| crystal | system | method | remark | result |
|---|---|---|---|---|
| Cu_6 supported on non-terminated Si(100) with a p(2×2) buckled-dimer structure | most stable cluster geometry obtained, surface reaction not included | rev-vdW-DF2 | the same calculation in r2SCAN+rVV10 missed its lab check; may include a change of the surface itself; an atom lies within the surface; includes the cost of raising sunken adatoms to the surface; the intact adatom is only metastable | −E_form per atom of the adsorbed cluster, relative to isolated adatoms (positive = stable) 0.29 eV |
| Bi_3/β-Si3N4(10-10), NH2 density 4.5 nm⁻², NH density 4.5 nm⁻² | most stable cluster geometry obtained, surface reaction not included | GGA-PBEsol | the same calculation in r2SCAN+rVV10 missed its lab check | −E_form per atom of the adsorbed cluster, relative to isolated adatoms (positive = stable) 1.99 eV; average binding energy per atom of the supported cluster, free-atom reference (positive = bound) 2.13 eV |
| Zn6/Mo(110) | most stable cluster geometry obtained, surface reaction not included | GGA-PBEsol | the same calculation in r2SCAN+rVV10 missed its lab check | −E_form per atom of the adsorbed cluster, relative to isolated adatoms (positive = stable) 0.24 eV; binding energy of one atom to the rest of the adsorbed cluster, relative to an isolated adatom (positive if bound) 0.33 eV; energy per atom relative to the bulk metal -0.48 eV; average binding energy per atom of the supported cluster, free-atom reference (positive = bound) 2.06 eV; energy to split into supported clusters of 4 and 2 atoms 0.49 eV; energy to split into supported clusters of 3 and 3 atoms 0.49 eV |
| niobium cluster (n = 6) on a monolayer MoSe2 support | most stable cluster geometry obtained, surface reaction not included | HSE06+D3(BJ)//r2SCAN+rVV10 | the same calculation in r2SCAN+rVV10 missed its lab check | −E_form per atom of the adsorbed cluster, relative to isolated adatoms (positive = stable) 2.05 eV; average binding energy per atom of the supported cluster, free-atom reference (positive = bound) 4.49 eV |
| Sb_2 on F-terminated TiN(111), F filling every site of the next N layer | most stable cluster geometry obtained, surface reaction not included | r2SCAN+rVV10 | this method missed its lab check; rests on an intact structure that is metastable against reacting with the surface; an idealized termination | −E_form per atom of the adsorbed cluster, relative to isolated adatoms (positive = stable) 1.40 eV; binding energy of one atom to the rest of the adsorbed cluster, relative to an isolated adatom (positive if bound) 2.80 eV |
| a 5-atom Nb cluster on hydroxylated α-Al2O3(0001), with 15.3 bridging OH per nm² | lowest form found, unreacted with the surface | rev-vdW-DF2 | the same calculation in r2SCAN+rVV10 missed its lab check; rests on an intact structure that is metastable against reacting with the surface | −E_form per atom of the adsorbed cluster, relative to isolated adatoms (positive = stable) 3.25 eV; energy per atom relative to the bulk metal 2.61 eV; energy to split into supported clusters of 3 and 2 atoms 4.93 eV |
| antimony cluster (n = 5) on a monolayer MoTe2 support | most stable cluster geometry obtained, surface reaction not included | GGA-PBEsol | the same calculation in r2SCAN+rVV10 missed its lab check | −E_form per atom of the adsorbed cluster, relative to isolated adatoms (positive = stable) 1.97 eV; binding energy of one atom to the rest of the adsorbed cluster, relative to an isolated adatom (positive if bound) 1.46 eV; average binding energy per atom of the supported cluster, free-atom reference (positive = bound) 2.58 eV; energy to split into supported clusters of 3 and 2 atoms 2.37 eV |
| a 2-atom Sn cluster on bare Ge(100), with buckled dimers (p(2×2)) | lowest form found, unreacted with the surface | r2SCAN+rVV10 | this method missed its lab check | −E_form per atom of the adsorbed cluster, relative to isolated adatoms (positive = stable) 0.34 eV; binding energy of one atom to the rest of the adsorbed cluster, relative to an isolated adatom (positive if bound) 0.68 eV; average binding energy per atom of the supported cluster, free-atom reference (positive = bound) 3.53 eV |
| supported 3-atom Mn cluster on bare NiSi(010) (Pnma, shortest axis along b) | lowest-energy structure found, surface reactions included | r2SCAN+rVV10 | this method missed its lab check; may include a change of the surface itself; it reacts with the surface, and a lower structure may well be missing; its magnetic state differs between methods; the thin slab distorts; the surface is metastable, as it has a lower form | −E_form per atom of the adsorbed cluster, relative to isolated adatoms (positive = stable) 0.02 eV; average binding energy per atom of the supported cluster, free-atom reference (positive = bound) 3.95 eV |